Computed values

| compound | system | functional | remark | in-plane IR intensity per cell (x + y) [km/mol] |
|---|---|---|---|---|
| α-cristobalite SiO₂(101) with a single-silanol density of 4.9 nm⁻² | band of the O-H stretch of OH bonded to Si (one mode per cell) at the reacting site before the step Si-O-H* + HfCl4 → Si-O-HfCl3* + HCl (earlier: SiCl4 binds at O-H and loses Cl as HCl, then H2O replaces the grafted group's Cl with OH, releasing HCl (three times)), in-plane cell area of 1.6 nm² | GGA-PBEsol | not checked against measurements; rough, from few k-points | 4.4 |